Calculated properties

1. SnSiO<sub>4</sub> (Cmmm, #65), +0.75% biaxial strain in the (001) plane: rigid-ion Morse (force field) E<sub>strained</sub> − E<sub>unstrained</sub> 1.716 meV/atom, mean in-plane stress (negative in compression) 3.580 GPa
2. Hg<sub>3</sub>CdMgS<sub>5</sub> (Imm2, #44): LDA average volume per atom 24.0 Å³/atom